## intermetallic BaPt2 (Fd-3m, no. 227), copper substitutional on platinum, 1 in 16
HSE06 hybrid DFT results
electronic density of states near the Fermi level (within about 0.4 eV): 0.352 states/eV per atom

## CuAl2-type NiTa2
r2SCAN meta-GGA results
electronic density of states near the Fermi level (within about 0.4 eV): 0.839 states/eV per atom

## gamma-TiAl (P4/mmm)
v2-sregTM results
electronic density of states near the Fermi level (within about 0.4 eV): 0.867 states/eV per atom

## MoTiS2Te2 (P-6m2, no. 187)
vdW-DF-cx results
electronic density of states near the Fermi level (within about 0.4 eV): 0.616 states/eV per atom

## intermetallic HfAu5Ag2 (Fmmm, no. 69)
vdW-DF-cx results
electronic density of states near the Fermi level (within about 0.4 eV): 0.339 states/eV per atom

## Ge2Si5C (Amm2)
HSE06 hybrid DFT results
electronic density of states near the Fermi level (within about 0.4 eV): 0.035 states/eV per atom

## AlTi2C MAX phase (P63/mmc, no. 194)
DFT (PBEsol) results
electronic density of states near the Fermi level (within about 0.4 eV): 0.395 states/eV per atom

## TiRuSi (Pnma)
MS1 results
electronic density of states near the Fermi level (within about 0.4 eV): 0.406 states/eV per atom